Calculated properties

[PBEsol] MgCd3Zn2Te6 (P3m1, no. 156), -1% (0001) biaxial strain: energy difference ΔE with respect to the unstrained lattice = 1.648 meV atom⁻¹, direction-averaged in-plane stress σ_ip (positive for tension) = -0.759 GPa
[MACE-MPA-0 (machine-learned potential)] Sn2GeSi (Pm, no. 6), -2% [001] uniaxial strain: energy difference ΔE with respect to the unstrained lattice = 2.654 meV atom⁻¹, uniaxial stress (tension positive) = -1.514 GPa